| Compound | Space group | System | Functional | Remark | Result |
|---|---|---|---|---|---|
| cubic diamond (C) | - | oxygen at an interstitial site (O_{i}), with 1 × 10²⁰ cm⁻³ of charge-neutral defects | r²SCAN + T-matrix and Boltzmann transport | this method missed its lab check; rough, as an atom is too loosely held to be harmonic | lattice thermal conductivity at room temperature with a boundary scattering length of 20 nm 66.4 W/mK; lattice thermal conductivity at room temperature with a boundary scattering length of 100 nm 200 W/mK; lattice thermal conductivity at room temperature with a boundary scattering length of 1000 nm 485 W/mK |
| hexagonal La7Rh3 | P63mc | geometry optimized at the r²SCAN level | HSE06 + Boltzmann transport with a constant mean free path | the same calculation in r2SCAN missed its lab check | initial slope dρ_H/dB of the ordinary Hall resistivity for B ∥ a at 295 K (negative if electron-like) 2.68 ×10⁻¹⁰ m³/C; low-field ordinary R_H (295 K, H ∥ c) 12.1 ×10⁻¹⁰ m³/C; ordinary Hall effect (OHE) coefficient averaged over orientations at 295 K (weak field, negative for electrons) 5.82 ×10⁻¹⁰ m³/C |
| AlN (wurtzite), B content 4.17% of cation sites | - | single-domain (0001) epitaxial film, 0% biaxial strain, alloy modeled by one Al46B2N48 SQS | r²SCAN+rVV10 | not checked against measurements | second-order elastic constant C11 415 GPa; second-order elastic constant C12 142 GPa; second-order elastic constant C13 110 GPa; second-order elastic constant C33 392 GPa; second-order elastic constant C44 125 GPa |
| unimolecular decomposition of SnF2Cl(g) to SnF2(g) and Cl(g) | - | - | ωB97M-V//ωB97X-D3(BJ) | not checked against measurements | bond dissociation energy D_0 1.56 eV |